Computed values

Within DFT-r2SCAN, La2O2Te [P-3m1] is found to have an electronic permittivity of 5.88, a lowest optical vibration at Γ of 100 cm⁻¹ and a highest vibration at Γ, with the longitudinal shift of 530 cm⁻¹.
Sc$_4$Ba$_3$O$_9$ [R-3m] was studied in r2SCAN0, where its electronic permittivity equals 3.87, its lowest optical vibration at Γ equals -62 cm⁻¹ and its highest vibration at Γ, with the longitudinal shift equals 754 cm⁻¹.
ferroelectric orthorhombic zirconium oxide was studied in PBE0, where its electronic permittivity equals 4.66, its lowest optical vibration at Γ equals 124 cm⁻¹ and its highest vibration at Γ, with the longitudinal shift equals 805 cm⁻¹. Measurements on ZrO2 (phase not stated) find an electronic permittivity of 4.8 (refractive index squared).
Within DFT-HSE06, MgTeO$_4$ [P2$_1$/c] is found to have an electronic permittivity of 3.48, a lowest optical vibration at Γ of 127 cm⁻¹ and a highest vibration at Γ, with the longitudinal shift of 853 cm⁻¹.
Within DFT-r2SCAN, Ga$_7$Li$_2$ [R3m] is found to have an electronic permittivity of 25.95, a lowest optical vibration at Γ of 66 cm⁻¹ and a highest vibration at Γ, with the longitudinal shift of 322 cm⁻¹.
calcium metavanadate [C2/m] was studied in DFT-r2SCAN, where its electronic permittivity equals 3.74, its lowest optical vibration equals 113 cm⁻¹, its highest vibration at Γ, with the longitudinal shift equals 1051 cm⁻¹, its largest principal refractive index equals 2.07 and its largest principal Born charge of V equals 5.83 e.
Within DFT-r2SCAN, beta-gallium(II) sulfide is found to have an electronic permittivity of 5.93. In the lab, it shows an electronic permittivity of 5.3 (hexagonal, along c).
GaScO$_3$ [P6$_3$cm] was studied in DFT-HSE06, where its electronic permittivity equals 3.88, its lowest optical vibration at Γ equals 116 cm⁻¹ and its highest vibration at Γ, with the longitudinal shift equals 744 cm⁻¹.
Rb$_2$TeS$_4$ [C2/m] was studied in r2SCANh, where its electronic permittivity equals 5.24, its lowest optical vibration at Γ equals 44 cm⁻¹ and its highest vibration at Γ, with the longitudinal shift equals 495 cm⁻¹.
M'-yttrium tantalate was studied in DFT-HSE06, where its electronic permittivity equals 4.07, its lowest optical vibration at Γ equals 116 cm⁻¹ and its highest vibration at Γ, with the longitudinal shift equals 843 cm⁻¹.
TiNaRbO$_3$ [C2/c] was studied in DFT-HSE06, where its electronic permittivity equals 3.03, its lowest optical vibration at Γ equals 40 cm⁻¹ and its highest vibration at Γ, with the longitudinal shift equals 879 cm⁻¹.
scheelite-type lead(II) tungstate [I4$_1$/a] was studied in r2SCANh, where its electronic permittivity equals 4.39, its lowest optical vibration at Γ equals 60 cm⁻¹ and its highest vibration at Γ, with the longitudinal shift equals 936 cm⁻¹. As measured, PbWO4 (I41/a) has an electronic permittivity of 4.3 (single crystal, in the basal plane, 293 K, infrared reflectivity oscillator fit).